DFT results

| formula | space group | system | functional | avg. NN distance r$_{NN}$ [Å] | mean distance d$_{avg}$ of the 12 nearest atoms from the Bi site [Å] |
|---|---|---|---|---|---|
| BiLaO$_{6}$Sc$_{2}$ | P4/mmm, tetragonal | at the lattice parameters of LaYSc$_{2}$O$_{6}$ | r²SCAN | 2.175 | 2.864 |